[SCAN] Ca2CdSeO6 (Fm-3m): effective mass of electrons = 0.26 m_e
[PET-OMat-S (machine-learned potential)] InPd4BiSb2 (Cc): Hill shear modulus = 23.53 GPa, Young's modulus E in the Hill approximation = 65.06 GPa, highest Γ-point phonon frequency of the simulation cell = 194.3 cm^-1, total-energy difference E − E(ordered Imm2) = -13.48 meV atom⁻¹, Voigt-Reuss-Hill Poisson ratio ν_VRH = 0.382, longitudinal acoustic velocity (polycrystalline average) = 3.587 km/s
[PET-OMAD-S+D3(BJ) (machine-learned potential)] AgCdGaTe3 (Cc): V/N = 30.3 Å^3/atom
[PBEsol] Pb2GeSiP4 (I-4): formation enthalpy = 0.04 eV/atom
[r2SCANh] CaTiGe2O7 (C2): calculated electronic band gap = 4.62 eV
[G0W0+BSE] chlorine (Cmce), +0.75% uniaxial strain parallel to [100]: EB of the lowest-lying direct exciton = 3.401 eV, optical gap (lowest bright exciton) = 5.901 eV, refractive index at 589 nm including excitonic effects = 1.612
[PBEsol] RuPt3 (P4/nmm): V/N = 14.6 Å^3/atom
[MACE-MPA-0+D3(BJ) (machine-learned potential)] C5H3Cl2HgI2As (C2/c): V/N = 21.8 Å^3/atom
[HSE06] Sn2GeSi5 (P1): formation enthalpy = 0.13 eV/atom
[HSE12s] TiRu2Al5 (Pmmm): calculated electronic band gap = 0.00 eV
[r2SCAN] Cs3Ag2I (P4/mmm), -3% uniaxial strain parallel to [100]: strain energy Es = 2.134 meV atom⁻¹, axial stress under uniaxial loading (tensile positive) = -0.468 GPa
[MGGAC] C36H30Te6 (P-1): direction-averaged hole mass mh (harmonic mean) = 1.880 m_e